First-principles data

La8IrPt2C (space group P2/m) by r2SCAN -> reflectivity for light of wavelength 450 nm 39 %, reflectivity for light of wavelength 550 nm 50 %, reflectivity for light of wavelength 633 nm 49 %, reflectivity for light of wavelength 650 nm 49 %
C2ScSn2Ti3 (space group P3m1, #156) by r2SCAN -> reflectivity for light of wavelength 450 nm 46 %, reflectivity for light of wavelength 550 nm 51 %, reflectivity for light of wavelength 633 nm 51 %, reflectivity for light of wavelength 650 nm 51 %
GaGeSr (space group Imm2, #44) by r2SCAN -> reflectivity for light of wavelength 450 nm 42 %, reflectivity for light of wavelength 550 nm 39 %, reflectivity for light of wavelength 633 nm 32 %, reflectivity for light of wavelength 650 nm 33 %
Sr2Rh2Ga (space group C2/c) by r2SCAN -> reflectivity for light of wavelength 450 nm 48 %, reflectivity for light of wavelength 550 nm 52 %, reflectivity for light of wavelength 633 nm 51 %, reflectivity for light of wavelength 650 nm 50 %
Pt2SbAs (space group P3m1) by r2SCAN -> reflectivity for light of wavelength 450 nm 62 %, reflectivity for light of wavelength 550 nm 65 %, reflectivity for light of wavelength 633 nm 59 %, reflectivity for light of wavelength 650 nm 58 %
Ag3Ca2La (space group P4/mmm, #123) by r2SCAN -> reflectivity for light of wavelength 450 nm 47 %, reflectivity for light of wavelength 550 nm 56 %, reflectivity for light of wavelength 633 nm 55 %, reflectivity for light of wavelength 650 nm 58 %
PtCuAg2 (space group Pmm2) by r2SCAN -> reflectivity for light of wavelength 450 nm 55 %, reflectivity for light of wavelength 550 nm 60 %, reflectivity for light of wavelength 633 nm 63 %, reflectivity for light of wavelength 650 nm 63 %
Ag2CaSiTe4 (space group I222, #23) by r2SCAN+rVV10 -> reflectivity for light of wavelength 450 nm 38 %, reflectivity for light of wavelength 550 nm 33 %, reflectivity for light of wavelength 633 nm 33 %, reflectivity for light of wavelength 650 nm 33 %
AlGaHf4 (space group P4/mcc, #124) by r2SCAN -> reflectivity for light of wavelength 450 nm 48 %, reflectivity for light of wavelength 550 nm 43 %, reflectivity for light of wavelength 633 nm 44 %, reflectivity for light of wavelength 650 nm 45 %
Mg3RhPt2 (space group P4/mmm) by r2SCAN -> reflectivity for light of wavelength 450 nm 57 %, reflectivity for light of wavelength 550 nm 66 %, reflectivity for light of wavelength 633 nm 73 %, reflectivity for light of wavelength 650 nm 74 %
CrW4 (space group I4/m, #87) by r2SCAN -> reflectivity for light of wavelength 450 nm 56 %, reflectivity for light of wavelength 550 nm 56 %, reflectivity for light of wavelength 633 nm 59 %, reflectivity for light of wavelength 650 nm 59 %
Au2BPPd6 (space group R-3, #148) by r2SCAN -> reflectivity for light of wavelength 450 nm 52 %, reflectivity for light of wavelength 550 nm 54 %, reflectivity for light of wavelength 633 nm 55 %, reflectivity for light of wavelength 650 nm 55 %